Computed values

1. SnAl2CdO6 (space group No. 146), neutral Cd monovacancy, 40-atom cell, from the pure elements: r2SCAN+D3(BJ) formation energy E_f 6.07 eV
2. AuLaO3 (space group No. 11), neutral O monovacancy (4-fold site), 30-atom cell, from the pure elements: DFT-PBEsol formation energy E_f 2.60 eV
3. Hf3C2N (space group No. 164), neutral N monovacancy, 54-atom cell, from the pure elements: optB88-vdW (remark: doubtful: it includes the strain energy of another functional's geometry) formation energy E_f 3.93 eV
4. Ga2AuLa (space group No. 166), neutral La-on-Au antisite, 32-atom cell, from the pure elements: PET-MAD-S 1.6 (machine-learned potential) formation energy E_f 2.02 eV
5. Pb8Se3Te5 (space group No. 25), neutral Se monovacancy (site 3 of 3), 32-atom cell, from the pure elements: hybrid DFT (HSE06) (remark: doubtful: it includes the strain energy of another functional's geometry) formation energy E_f 2.50 eV
6. Al3Fe2Ca (space group No. 63), neutral Fe monovacancy, 24-atom cell, from the pure elements: SOGGA (remark: doubtful: it includes the strain energy of another functional's geometry) formation energy E_f 1.77 eV
7. Bi3Ca5O12 (space group No. 189), neutral Bi monovacancy, 40-atom cell, from the pure elements: hybrid DFT (HSE06) (remark: doubtful: it includes the strain energy of another functional's geometry) formation energy E_f 6.69 eV
8. MgCaSr14 (space group No. 123), neutral Sr monovacancy (site 5 of 5), 32-atom cell, from the pure elements: DFT (r2SCAN) formation energy E_f 1.03 eV
9. Cu2Ag3La2 (space group No. 12), neutral interstitial N atom, 28-atom cell, from the pure elements: PET-OMAD-S (machine-learned potential) formation energy E_f -1.23 eV
10. Al5InPAs5 (space group No. 1), neutral As monovacancy (site 1 of 5), 36-atom cell, from the pure elements: DFT (r2SCAN) formation energy E_f 3.94 eV
11. NiPt2Ti3Ge3 (space group No. 156), neutral Ge monovacancy (next to 4 Pt), 36-atom cell, from the pure elements: r2SCAN+rVV10+SOC formation energy E_f 4.24 eV
12. SnAu2Mg4 (space group No. 166), neutral Mg monovacancy (11-fold site), 28-atom cell, from the pure elements: AM05 (remark: doubtful: it includes the strain energy of another functional's geometry) formation energy E_f 0.74 eV